Simulation summary

Si5C (I-4m2), +2.25% biaxial strain in the (001) plane by WC → near-Fermi-level density of states (DOS, window half-width ≈ 0.2 eV) 0.044 states/eV per atom
brownmillerite Sr2In2O5 (Ima2), -0.8% uniaxial strain along [100] by GGA-PBEsol → lowest zone-centre optic mode frequency (negative when imaginary) 76.91 1/cm
Al2InP2As (I-4m2, no. 119), ε_biax = -4.5% in the (110) plane, all other strains zero by r2SCAN+D4 → strain-induced change in total energy 56.89 meV atom⁻¹, avg. in-plane stress (+ = tension) -9.763 GPa
Mg4Bi2O (I4/mmm) by HSE06 (remark: doubtful: the gap is so narrow that the bands may be inverted) → electron effective mass m* 0.22 mₑ
ordered Ga0.75Al0.25N (R3m, no. 160), ε_[11-20] = -0.8%, uniaxial by GFN1-xTB (tight binding) (remark: without LO-TO splitting) → top zone-centre optical mode 528 1/cm
Al2InN3 (P3m1, no. 156), ε_[0001] = +1%, uniaxial by r2SCAN-L → mean atomic volume 12.1 Å3/atom
ScI3 (R-3, no. 148), (0001) biaxial strain, ε = -3% by HSE06+D3 → mean atomic volume 38.1 Å3/atom
CoAu2Ba2O2Se2 (I4/mmm, no. 139), at the lattice parameters of Ba2Ag2CoO2Se2 by r²SCAN (remark: doubtful: a control may not isolate what it is meant to, or may not be quite as described) → near-Fermi-level density of states (DOS, window half-width ≈ 0.2 eV) 0.232 states/eV per atom, degree of spin polarisation around E_F -80.37 %, largest atomic spin magnetic moment 2.525 Bohr magnetons
AuKH2 (R-3m, no. 166) by LDA (remark: doubtful: it relaxed to a cell whose proportions differ from the given one's by over 8%) → electron effective mass m* 0.35 mₑ
CaGaInS4 (P4/nbm) by r²SCAN → lowest zone-centre optic mode frequency (negative when imaginary) 40.28 1/cm, one-third of the trace of the high-frequency dielectric tensor 5.412, direction-averaged n(0) 2.326, birefringence n_∥ − n_⊥ relative to the optic axis 0.279
CuNCO (Cmcm) by evGW0@PBEsol → computed VBM–CBM gap 3.47 eV
SnGe2 (P-3m1), +1% biaxial strain in the (0001) plane by WC → near-Fermi-level density of states (DOS, window half-width ≈ 0.2 eV) 0.069 states/eV per atom
VHgCdO4 (Cm, no. 8) by LDA → near-Fermi-level density of states (DOS, window half-width ≈ 0.2 eV) 0.279 states/eV per atom, degree of spin polarisation around E_F 89.89 %, largest atomic spin magnetic moment 1.048 Bohr magnetons
NiPtCa2Ge2 (P-4m2, no. 115) by PET-OMat-S (machine-learned potential) → lowest zone-centre optic mode frequency (negative when imaginary) 60.89 1/cm
Al6InSb3As4 (C2/m, no. 12), at 4 gigapascals by GGA-PBEsol → mean atomic volume 19.8 Å3/atom
Ca6S5Se (C2/m), -2% uniaxial strain along [100] by r²SCAN → lowest zone-centre optic mode frequency (negative when imaginary) 129.2 1/cm, one-third of the trace of the high-frequency dielectric tensor 4.697, direction-averaged n(0) 2.167
NbZr2Te2 (I4/mmm, no. 139) by r2SCAN+D3(BJ) → B_0 57 GPa
MgK2BrClI2 (Immm, no. 71) by RS-DDH → computed VBM–CBM gap 5.75 eV
Al2CO (I-42d) by MACE-MPA-0 (machine-learned potential) → mean atomic volume 11.5 Å3/atom
AlGa4ScAs6 (P3m1, no. 156) by r²SCAN → enthalpy of formation -0.57 eV per atom
HgAuCuSiSe4 (I-4, no. 82) by PET-OMat-S (machine-learned potential) → mean atomic volume 24.7 Å3/atom
V2Ru3Zn (P4/mmm) by PET-MAD-S 1.6 (machine-learned potential) → enthalpy of formation -0.35 eV per atom
Sr2As2O2Te2Se (C2/m, no. 12) by HSE06 (remark: doubtful: it includes the strain energy of another functional's geometry) → energy relative to the composition-weighted average of Sr2As2O2Te3 and Sr2As2O2Se3 in their C2/m forms -5.100 meV atom⁻¹
Mo2SrBaO8 (Pm, no. 6), (100) biaxial strain, ε = -0.8% by HSE06 → longest Mo bond length in the first coordination shell 1.779 Å, strain component in the direction normal to (100) 1.224 %